Mg<sub>2</sub>NiO<sub>3</sub> (space group P-3m1, #164) was studied in r2SCAN+U, where its vibrational Helmholtz free energy at 50 K equals 70 meV atom⁻¹, its vibrational Helmholtz free energy at 100 K equals 69 meV atom⁻¹, its vibrational Helmholtz free energy at 200 K equals 64 meV atom⁻¹, its vibrational Helmholtz free energy at 298 K equals 52 meV atom⁻¹, its vibrational Helmholtz free energy at 600 K equals -20 meV atom⁻¹ and its vibrational Helmholtz free energy at 1000 K equals -172 meV atom⁻¹.

Within DFT-r2SCAN, Zr<sub>2</sub>TiNi<sub>4</sub>Sb<sub>4</sub> (space group I-42m, #121) is found to have a vibrational Helmholtz free energy at 50 K of 33 meV atom⁻¹, a vibrational Helmholtz free energy at 100 K of 30 meV atom⁻¹, a vibrational Helmholtz free energy at 200 K of 14 meV atom⁻¹, a vibrational Helmholtz free energy at 298 K of -14 meV atom⁻¹, a vibrational Helmholtz free energy at 600 K of -140 meV atom⁻¹ and a vibrational Helmholtz free energy at 1000 K of -367 meV atom⁻¹.

Within DFT-r2SCAN, La7Ni3 (space group P63mc) is found to have a vibrational Helmholtz free energy at 50 K of 13 meV atom⁻¹, a vibrational Helmholtz free energy at 100 K of 3 meV atom⁻¹, a vibrational Helmholtz free energy at 200 K of -33 meV atom⁻¹, a vibrational Helmholtz free energy at 298 K of -80 meV atom⁻¹, a vibrational Helmholtz free energy at 600 K of -270 meV atom⁻¹ and a vibrational Helmholtz free energy at 1000 K of -583 meV atom⁻¹.

Within DFT-r2SCAN, Tm(SO4)(OH) (space group P21/c) is found to have a vibrational Helmholtz free energy at 50 K of 117 meV atom⁻¹, a vibrational Helmholtz free energy at 100 K of 116 meV atom⁻¹, a vibrational Helmholtz free energy at 200 K of 108 meV atom⁻¹, a vibrational Helmholtz free energy at 298 K of 94 meV atom⁻¹, a vibrational Helmholtz free energy at 600 K of 23 meV atom⁻¹ and a vibrational Helmholtz free energy at 1000 K of -121 meV atom⁻¹.

Ca<sub>2</sub>YAgS<sub>4</sub> (space group P2/m, #10) was studied in DFT-r2SCAN, where its vibrational Helmholtz free energy at 50 K equals 32 meV atom⁻¹, its vibrational Helmholtz free energy at 100 K equals 27 meV atom⁻¹, its vibrational Helmholtz free energy at 200 K equals 7 meV atom⁻¹, its vibrational Helmholtz free energy at 298 K equals -23 meV atom⁻¹, its vibrational Helmholtz free energy at 600 K equals -159 meV atom⁻¹ and its vibrational Helmholtz free energy at 1000 K equals -399 meV atom⁻¹.

Cu<sub>2</sub>HgSnSe<sub>2</sub>S<sub>2</sub> (space group Fmm2, #42) was studied in DFT-r2SCAN, where its vibrational Helmholtz free energy at 50 K equals 27 meV atom⁻¹, its vibrational Helmholtz free energy at 100 K equals 21 meV atom⁻¹, its vibrational Helmholtz free energy at 200 K equals -3 meV atom⁻¹, its vibrational Helmholtz free energy at 298 K equals -39 meV atom⁻¹, its vibrational Helmholtz free energy at 600 K equals -189 meV atom⁻¹ and its vibrational Helmholtz free energy at 1000 K equals -449 meV atom⁻¹.

Within r2SCAN+rVV10, ordered Mg<sub>0.4</sub>Cd<sub>0.6</sub>Te<sub>0.2</sub>S<sub>0.8</sub> (space group I-4m2, #119) is found to have a vibrational Helmholtz free energy at 50 K of 34 meV atom⁻¹, a vibrational Helmholtz free energy at 100 K of 29 meV atom⁻¹, a vibrational Helmholtz free energy at 200 K of 9 meV atom⁻¹, a vibrational Helmholtz free energy at 298 K of -22 meV atom⁻¹, a vibrational Helmholtz free energy at 600 K of -157 meV atom⁻¹ and a vibrational Helmholtz free energy at 1000 K of -396 meV atom⁻¹.

Within DFT-r2SCAN, lithium niobate-type MgTiO<sub>3</sub> is found to have a vibrational Helmholtz free energy at 50 K of 75 meV atom⁻¹, a vibrational Helmholtz free energy at 100 K of 74 meV atom⁻¹, a vibrational Helmholtz free energy at 200 K of 69 meV atom⁻¹, a vibrational Helmholtz free energy at 298 K of 57 meV atom⁻¹, a vibrational Helmholtz free energy at 600 K of -14 meV atom⁻¹ and a vibrational Helmholtz free energy at 1000 K of -162 meV atom⁻¹.

Within r2SCAN+U, CoMnAsO<sub>6</sub> (space group C2/c, #15) is found to have a vibrational Helmholtz free energy at 50 K of 80 meV atom⁻¹, a vibrational Helmholtz free energy at 100 K of 79 meV atom⁻¹, a vibrational Helmholtz free energy at 200 K of 74 meV atom⁻¹, a vibrational Helmholtz free energy at 298 K of 63 meV atom⁻¹, a vibrational Helmholtz free energy at 600 K of -5 meV atom⁻¹ and a vibrational Helmholtz free energy at 1000 K of -150 meV atom⁻¹.

Within DFT-r2SCAN, KPd<sub>2</sub>F<sub>5</sub> (space group Pnma, #62) is found to have a vibrational Helmholtz free energy at 50 K of 43 meV atom⁻¹, a vibrational Helmholtz free energy at 100 K of 39 meV atom⁻¹, a vibrational Helmholtz free energy at 200 K of 23 meV atom⁻¹, a vibrational Helmholtz free energy at 298 K of -4 meV atom⁻¹, a vibrational Helmholtz free energy at 600 K of -124 meV atom⁻¹ and a vibrational Helmholtz free energy at 1000 K of -342 meV atom⁻¹.

Within r2SCAN+rVV10, KPrS2 (space group R-3m) is found to have a vibrational Helmholtz free energy at 50 K of 30 meV atom⁻¹, a vibrational Helmholtz free energy at 100 K of 26 meV atom⁻¹, a vibrational Helmholtz free energy at 200 K of 7 meV atom⁻¹, a vibrational Helmholtz free energy at 298 K of -23 meV atom⁻¹, a vibrational Helmholtz free energy at 600 K of -159 meV atom⁻¹ and a vibrational Helmholtz free energy at 1000 K of -398 meV atom⁻¹.

Within DFT-r2SCAN, BaO<sub>2</sub> (space group C2/c, #15) is found to have a vibrational Helmholtz free energy at 50 K of 47 meV atom⁻¹, a vibrational Helmholtz free energy at 100 K of 43 meV atom⁻¹, a vibrational Helmholtz free energy at 200 K of 26 meV atom⁻¹, a vibrational Helmholtz free energy at 298 K of -1 meV atom⁻¹, a vibrational Helmholtz free energy at 600 K of -123 meV atom⁻¹ and a vibrational Helmholtz free energy at 1000 K of -342 meV atom⁻¹.

Within r2SCAN+rVV10, Ba3Se2S (space group Immm) is found to have a vibrational Helmholtz free energy at 50 K of 19 meV atom⁻¹, a vibrational Helmholtz free energy at 100 K of 13 meV atom⁻¹, a vibrational Helmholtz free energy at 200 K of -15 meV atom⁻¹, a vibrational Helmholtz free energy at 298 K of -54 meV atom⁻¹, a vibrational Helmholtz free energy at 600 K of -219 meV atom⁻¹ and a vibrational Helmholtz free energy at 1000 K of -498 meV atom⁻¹.

Within DFT-r2SCAN, Ca<sub>2</sub>BN<sub>2</sub>Cl (space group Pnma, #62) is found to have a vibrational Helmholtz free energy at 50 K of 74 meV atom⁻¹, a vibrational Helmholtz free energy at 100 K of 72 meV atom⁻¹, a vibrational Helmholtz free energy at 200 K of 62 meV atom⁻¹, a vibrational Helmholtz free energy at 298 K of 43 meV atom⁻¹, a vibrational Helmholtz free energy at 600 K of -49 meV atom⁻¹ and a vibrational Helmholtz free energy at 1000 K of -224 meV atom⁻¹.

RbDyO2 (space group R-3m) was studied in DFT-r2SCAN, where its vibrational Helmholtz free energy at 50 K equals 44 meV atom⁻¹, its vibrational Helmholtz free energy at 100 K equals 41 meV atom⁻¹, its vibrational Helmholtz free energy at 200 K equals 25 meV atom⁻¹, its vibrational Helmholtz free energy at 298 K equals 1 meV atom⁻¹, its vibrational Helmholtz free energy at 600 K equals -116 meV atom⁻¹ and its vibrational Helmholtz free energy at 1000 K equals -328 meV atom⁻¹.

Within DFT-r2SCAN, GaAl<sub>2</sub>P<sub>3</sub> (space group Cc, #9) is found to have a vibrational Helmholtz free energy at 50 K of 54 meV atom⁻¹, a vibrational Helmholtz free energy at 100 K of 52 meV atom⁻¹, a vibrational Helmholtz free energy at 200 K of 42 meV atom⁻¹, a vibrational Helmholtz free energy at 298 K of 23 meV atom⁻¹, a vibrational Helmholtz free energy at 600 K of -73 meV atom⁻¹ and a vibrational Helmholtz free energy at 1000 K of -258 meV atom⁻¹.